DFT-PBEsol predicts that NdCrB$_4$ [Pbam] has a shear modulus of 197 GPa and an elastic modulus of 450 GPa.
DFT-r2SCAN gives TlNpO$_4$ [P2$_1$/c] a bulk modulus of 43 GPa.
r2SCAN, harmonic gives Cu$_2$BeGeSe$_4$ [I$\bar{4}$] a lowest zone-centre optical mode frequency calculated with r2SCAN (negative if imaginary) of 69 cm⁻¹, a largest vibrational wavenumber at the Brillouin-zone centre (r2SCAN, LO shift omitted) of 468 cm⁻¹, a lowest r2SCAN vibrational frequency among modes that double the unit cell (negative for an imaginary mode) of 59 cm⁻¹, a softest unstable phonon frequency calculated with the r2SCAN functional (negative, or 0 if there is none) of 0 cm⁻¹, an upper limit of the r2SCAN phonon spectrum of 485 cm⁻¹ and a ⟨ω$_{ph}$⟩ (r2SCAN) of 192 cm⁻¹.
DFT-HSE06 predicts that SbBrF2 [P21] has a computed direct band gap of 5.30 eV and a computed E$_g$ (with SOC) of 4.85 eV.